formation of Hf(SiF2I)I3 from HfI4 and SiF2 via gas-phase insertion by ωB97X-D3(BJ) (remark: the bond is only partly broken in the product) -> Hirshfeld charge on the Hf in the product 0.32 e, Hirshfeld charge on the Si in the product 0.33 e
an Al vacancy near the interface of pseudomorphic Al0.5Ga0.5N on GaN(0001), 6.0 Å into the Al0.5Ga0.5N from interface 2, the N face, (000-1), of GaN against Al0.5Ga0.5N, at a site bonded to 4 N by HSE06 hybrid DFT (remark: one site in one model; a metastable level; the defect moves or rebonds away from this site; a broken-symmetry spin state; this method missed its lab check) -> transition level above valence band of GaN (+2/+1) 0.63 eV, transition level below conduction band of GaN (+2/+1) 2.58 eV, transition level above valence band of Al0.5Ga0.5N (+2/+1) 1.10 eV, transition level below conduction band of Al0.5Ga0.5N (+2/+1) 3.05 eV
outward diffusion of S at the stepped Ir(211) surface, 1.4 S atoms/nm², from its most stable site up to 2.15 Å deep to that on the surface by r2SCAN+rVV10 + harmonic transition-state theory on rescaled rev-vdW-DF2 geometries and vibrations (remark: not checked against measurements; a host atom moved far off its site; the saddle leads to a state with a displaced host atom) -> log10 of the rate constant in s⁻¹ (200 °C) 10.9, log10 of the rate constant in s⁻¹ (300 °C) 11.3, log10 of the rate constant in s⁻¹ (400 °C) 11.6
CO2 adsorbed on bare bixbyite Y2O3(111), coverage 0.52 per nm², intact by rev-vdW-DF2//r2SCAN+rVV10 -> adsorption energy (negative if bound) -1.44 eV
amorphous Ga-Zn oxide (Ga:Zn = 5:1), O atom (of a hydroxyl; neighbours Ga at 1.89 Å (which has 4 O), Ga at 1.90 Å (4 O); H at 0.991 Å; 0.99 Å from the defect) at interstitial H (charge +1; as a hydroxyl; nearest metals Ga at 2.4 Å, Ga at 2.5 Å, Ga at 2.7 Å, Ga at 3.1 Å and Ga at 3.4 Å) by r2SCAN ΔSCF (remark: a learned potential made the glass; includes a lasting rearrangement of the glass; without the cell's charged background, about 0.2 eV higher per unit of positive charge) -> core-level O 1s binding-energy shift (relative to its element's mean in the defect-free film) 1.87 eV
amorphous SiBCN (hydrogen content 8 at.%, cell composition Si28B24N54C8H10), reaction Si-C + CH3OH → Si-OCH3 + H-C of one molecule with one Si-C bond, site selected as typical, Si–C distance 1.9 Å, first shell of 3 N and 1 C for the attacked Si, 2 B and 2 Si for the leaving C, Si–C–neighbor angles 99°, 107°, 119° by PBE0-D3(BJ) on r2SCAN+rVV10 geometries (remark: barely checked against measurements; the glass is a bond-switching model; other bonds change too; this glass's gap and easiest reactions may be those of defects; probably about 0.2 eV too low, to judge by coupled cluster on molecules; the highest of 2 saddles) -> transition-state energy (relative to the free gas and the empty glass) 5.86 eV
H2O2 on GaN(0001), top Ga atoms three-quarters OH-terminated and one-quarter H2O-terminated, coverage 0.95 per nm², reacted: split into O2H (on Ga) and H (on O), 1 O-H bond opened by ωB97M-V//r2SCAN+rVV10 (remark: not checked against measurements; the slab has an unscreened polarization field; the surface is metastable, as it has a lower form; other products may be lower) -> reactive adsorption energy from the gas (negative if exothermic) -0.78 eV
bare β-Si3N4(0001), reaction ZrCp(NMe2)3 → Zr(C5H5)(NMe2)2* + NMe2* (dissociative adsorption), 1.50 nm² supercell by r2SCAN+rVV10 -> computed gap of the thin slab with its surface states (before the step) 2.87 eV, computed gap of the thin slab with its surface states (at the transition state) 1.13 eV
hydroxylated (0001) surface of α-Al2O3 with a bridging OH density of 15.3 nm⁻², adsorbed product of the step O-AlH2(NEtMe2)* + H2O → O-AlH(OH)(NEtMe2)* + H2 (earlier: AlH3(NEtMe2) binds at O-H and loses H as H2), surface concentration Γ = 0.73 nm⁻² by r2SCAN on r2SCAN+rVV10 geometries (remark: the product may have lower forms) -> shift of the vacuum level by the adsorbate (relative to the adsorbate-free surface) 0.24 eV
hydroxylated α-cristobalite SiO2(101) (single silanols, 4.9 OH/nm²), reaction Ga-O-H* + SiH(NMe2)3 → Ga-O-SiH(NMe2)2* + HNMe2 (next cycle's ligand exchange; following O-H* + GaMe3 → O-GaMe2* + CH4 and then O-GaMe2* + H2O → O-GaMe(OH)* + CH4 and then O-GaMe(OH)* + H2O → O-Ga(OH)2* + CH4; the grafted Ga is bonded to one O and one OH of the surface), 1.63 nm² supercell by r2SCAN+rVV10 (remark: the starting surface has a lower form) -> zero-point correction to the activation barrier (from the adsorbed state) 0.04 eV, zero-point correction to the transition-state energy (relative to the separated reactants) 0.08 eV, zero-point correction to the reaction energy (from the separated reactants to the separated products) 0.01 eV
Si vacancy near the interface of an Al2O3 layer on 4H-SiC(0001), interface 2: Al2O3 on C-face 4H-SiC(000-1), depth in SiC: 1.4 Å, nearest neighbors of site: 4 C by HSE06 hybrid DFT (remark: one site in one model; the defect moves or rebonds away from this site; this method missed its lab check) -> isotropic C-13 hyperfine coupling of the atom with the most spin (charge state +1) 110.2 MHz
dissociation of Mo(C6H6)2(NH3)* into Mo(C6H6)(NH3)* and C6H6* on Mo/N-terminated β-Mo2N(001) by rev-vdW-DF2 (remark: this method puts whole depositions too far uphill; an adsorbate's ring lies on the surface, and has nearly left its metal; close to its periodic image, so may depend on the cell's size) -> reaction energy (each species adsorbed separately) -0.44 eV
bare anatase TiO2(001), etch step *TiCl3 + HCl(g) → *TiCl3-Cl + H (on 1 Cl) (HCl splitting its H-Cl bond; once the site has reacted with 3 HCl), 1.28 nm² cell by rev-vdW-DF2//r2SCAN+rVV10 (remark: not checked against measurements; other bonds change too; the product isn't quite the equation's; the surface is metastable, as it has a lower form) -> reaction energy (from the separated reactants to the product) -0.61 eV
Hf0.5Zr0.5O2 (orthorhombic, (100) orientation) on SiO2 (amorphous), Si atom (bonded to 3 O at 1.61 to 1.65 Å and 1 Si at 2.38 Å; 1.4 Å from the defect's centre; 5.1 Å into the amorphous SiO2 from the interface) at an O vacancy (charge 0; 5.7 Å into the amorphous SiO2 from the interface) in a stack by HSE06 ΔSCF (remark: atoms' shifts narrowly missed their lab check; one small model of the interface; the alloy is an ordered stand-in; the frozen core made Si's shifts 12% too large in test molecules) -> core-level Si 2p binding-energy shift (relative to the same atom without the defect) -0.79 eV
amorphous Ga-Zn-O with Ga:Zn = 1:2, O atom (bonded to 4 Zn; 2.87 Å from the defect) at interstitial H (charge -1; as a hydroxyl; nearest metals Zn at 2.5 Å, Zn at 2.6 Å, Ga at 2.7 Å, Zn at 2.7 Å and Ga at 2.7 Å) by r2SCAN meta-GGA (remark: such values missed their lab check; a learned potential made the glass; metals trap two of the electrons, and in HSE06 such forms are almost never as stable as charge +1; includes a lasting rearrangement of the glass) -> quadrupole coupling C_Q of ¹⁷O -2.10 MHz, field-gradient asymmetry η 0.56
cubic ordered Mg0.25Zn0.75Se (space group P-43m, no. 215), calcium incorporated on the magnesium sublattice (Ca_Mg), ordered compound, μi set to the pure elements by HSE06 hybrid DFT (remark: not checked against measurements) -> formation energy with Fermi level in mid gap -0.45 eV, most stable charge with Fermi level in mid gap 0.00 e, formation energy with Fermi level at valence band top (charge 0) -0.45 eV
amorphous Ga-Zn-O with Ga:Zn = 2:1, O atom (bonded to 2 Ga and 1 Zn at 1.81 to 2.03 Å), pristine, quenched model 4 by r2SCAN meta-GGA (remark: such values missed their lab check; a learned potential made the glass) -> quadrupole coupling C_Q of ¹⁷O 4.94 MHz, field-gradient asymmetry η 0.63
amorphous In-Zn-O with In:Zn = 1:5, O atom (bonded to 4 Zn; 2.64 Å from the defect) at interstitial H (charge -1; as H on metal; nearest metals Zn at 1.7 Å, Zn at 1.7 Å, Zn at 2.1 Å, Zn at 2.6 Å and In at 3.1 Å) by HSE06 on r2SCAN geometries (remark: such values missed their lab check; a learned potential made the glass; usually not the lowest form at this charge) -> quadrupole coupling C_Q of ¹⁷O -1.37 MHz
initially bare tetragonal SrTiO3(001), SrO-ended, after replacing 5.0 O per nm² by 2 Cl each, 1.21 nm² cell by rev-vdW-DF2//r2SCAN+rVV10 (remark: a rebuilt layer, which a real surface needn't reach) -> shift of the vacuum level from the unmodified surface (against the potential deep in the slab) 3.26 eV
CH3C(O)CHC(CH2)O loss from adsorbed Co(CH3C(O)CHC(CH2)O)(acac)2 to give Co(acac)2* + CH3C(O)CHC(CH2)O* on Co(0001), acac: acetylacetonate by rev-vdW-DF2 (remark: this method missed its lab check; close to its periodic image, so may depend on the cell's size; only an estimate, as no saddle converged) -> activation barrier from the adsorbed reactant 1.10 eV
wurtzite ZnO (space group P63mc), P on O's site, net spin 1 μB at charge +4 and 0 μB at charge +3 by r2SCAN meta-GGA (remark: it has rearranged away from the named sites; one charge is never the lowest (negative U); the same atoms are lower as another defect; an unsure charge correction; one vibration describes it poorly; one charge would lose its carrier to a band; from an extrapolated curve; such barriers missed their lab check, and real ones can be far lower) -> classical capture barrier from the configuration-coordinate curves (electron capture at charge +4) 0.15 eV
Zr diffusion along the coincidence interface of Mo(110) with Ti-terminated TiN(111), matched at 14:13 surface cells, rotated by 0.8°, TiN strained by 0.2% and -2.7% by r2SCAN meta-GGA (remark: this method missed its lab check; an idealized interface) -> segregation energy from its most stable site in bulk Mo (negative if bound) 0.12 eV
pristine Al(111), ordered monolayer of the phosphonic acid C12H11O3P (R-PO(OH)2 → RPO3H* + ½ H2, R = biphenyl-4-yl), coverage 4.15 molecules nm⁻², 2 per surface cell by optB88-vdW on rev-vdW-DF2 geometries (remark: not checked against measurements; a thicker slab binds a little more weakly; a proton has passed between the heads, so the equation gives their average form) -> reaction energy per molecule (from the uncoated surface and the gas, negative if favourable) -3.50 eV
Si(OH)3-Si(SiH3)2GeH3 as a SiGe cluster model, Si-Si bond oxidized by CH3CO3H(aq), with 3 extra water molecules treated explicitly, 1 mol L⁻¹ etchant, oxidation via a multistep mechanism by ωB97M-V/C-PCM//B3LYP-D4 (remark: this method missed its lab check) -> Gibbs energy of the reactant complex relative to the separated reactants (25 °C) 21.0 kJ/mol, Gibbs energy of the first transition state relative to the separated reactants (Si-O forms and H transfer, 25 °C) 78.2 kJ/mol, Gibbs energy of the first intermediate relative to the separated reactants (adduct, 25 °C) 68.9 kJ/mol, Gibbs energy of the second intermediate relative to the separated reactants (adduct, 25 °C) 51.0 kJ/mol, Gibbs energy of the third transition state relative to the separated reactants (Si-O forms, Si-Si breaks, O-O breaks and H transfer, 25 °C) 74.7 kJ/mol, Gibbs energy of the product complex relative to the separated reactants (25 °C) -497.1 kJ/mol
gaseous Nb(tBu)Cl4, name: (tert-butyl)tetrachloroniobium by ωB97M-V without VV10//ωB97X-D3(BJ) -> dipole moment 3.31 D
RuAl ALD (thermal, substrate: Al-terminated RuAl(100), pulse 1: Ru(acetylacetonate)3, pulse 2: Al(CH3)3), doses: 10 Pa for 2 s then 100 Pa for 10 s, with 5 s purges, acac: acetylacetonate by a mean-field microkinetic model on r2SCAN+rVV10//rev-vdW-DF2 (worse than guessing on published processes) (remark: this model missed its lab check; the model has no sink for the precursor's carbon, so any that stays limits growth; saturation is unsure, as dense layers rebuild the surface; the cycles deposit an excess of the co-reactant's metal, with solid Al2O3 favoured; the co-reactant alone keeps depositing its own metal; not yet steady) -> net Al growth per cycle (400 °C) 16 atoms/nm²
a-In–Ga–Zn–O with cation ratio In:Ga:Zn = 1:2:1, Ga atom (bonded to 4 O; 3.77 Å from the defect) at an O vacancy holding one H (charge -1; as H on metal; the missing O was bonded to 2 In and 1 Ga; nearest metals Zn at 1.6 Å, Ga at 1.7 Å, In at 2.3 Å, In at 2.5 Å and In at 3.7 Å) by LAK on r2SCAN geometries (remark: such values missed their lab check; a learned potential made the glass; metals trap two of the electrons, and in HSE06 such forms are almost never as stable as charge +1) -> quadrupole coupling C_Q of ⁷¹Ga -14.3 MHz
amorphous Al2O3 between TiN(001) electrodes with 5.2 more O per nm², interstitial O (1.7 Å into the amorphous Al2O3 from the electrode's outer plane; nearest its centre are O at 0.0 Å, Al at 1.7 Å and Ti at 1.7 Å) in a stack by PBEsol on r2SCAN geometries (remark: atoms' shifts narrowly missed their lab check; one small model of the interface; the stack has a lower, rebuilt form; includes a wider rearrangement of the stack; atoms move off their sites) -> initial-state Al 2p binding-energy shift caused by the defect (one atom 1.7 Å from the defect's centre) -0.76 eV, initial-state Ti 2p binding-energy shift caused by the defect (one atom 1.7 Å from the defect's centre) -0.05 eV, initial-state N 1s binding-energy shift caused by the defect (one atom 2.7 Å from the defect's centre) -0.19 eV, initial-state O 1s binding-energy shift caused by the defect (one atom 2.8 Å from the defect's centre, the 4th highest in value of 4 sorts there) -0.85 eV, initial-state O 1s binding-energy shift caused by the defect (one atom 2.8 Å from the defect's centre, the 3rd highest in value of 4 sorts there) -0.08 eV, initial-state O 1s binding-energy shift caused by the defect (one atom 2.8 Å from the defect's centre, the 2nd highest in value of 4 sorts there) 0.00 eV
aqueous-phase ligand substitution [Cu(H2O)6]²⁺ + C6H8N3O2⁻ → [Cu(C6H8N3O2)(H2O)4]⁺ + 2 H2O, ligand, in any protonation state: L-histidinate by r2SCAN-D4/SMD//B3LYP-D4 with 12 explicit outer waters (remark: the same calculation in ωB97M-V/SMD missed its lab check; the method's mean absolute error on like measurements is 2.9 log units) -> log10 of the binding constant at 25 °C 16.3
the transition state of the gas-phase ligand exchange WH(CH3)5 + AlH3 → WH2(CH3)4 + AlH2(CH3), singlet path by ωB97X-D3(BJ) -> Al-C distance (forming bond) 2.44 Å, Al-C Mayer bond order (forming bond) 0.29
Si(100)(2×1) with every dimer capped by OH on one atom and H on the other, the OH groups all on the same side of the row, recoil ejection of Si from the surface, outward normal kick of 14.11 eV, Si site with 4 Si-Si bonds to the surface, 3.26 Å down from the uppermost atom, 1.18 nm² surface cell at 0 K, one trajectory by r2SCAN molecular dynamics -> greatest force pulling the Si back 6.03 eV/Å, rise of the Si at the greatest force 0.80 Å, angle of its flight from the normal (as the Si comes clear) 31 degrees, kinetic energy of its lateral motion (as the Si comes clear) 0.50 eV, kinetic energy of the slab (as the Si comes clear) 1.62 eV, largest displacement in the slab (as the Si comes clear) 3.41 Å
clean NiAl(110), F atom (in C4F4; bonded to C; F-C 1.31 Å; one of 2 alike) of reacted hexafluorobutadiene (split into 2 × F (on Al) and C4F4 (on Al and Ni)), surface concentration Γ = 1.08 nm⁻² by PBEsol ΔSCF on r2SCAN+rVV10 geometries (remark: not checked against measurements; other products may be lower) -> core-level F 1s binding-energy shift (relative to F bonded to C in gaseous C4F6, F-C 1.31 Å, after adding the adsorbate-free surface's work function) -2.49 eV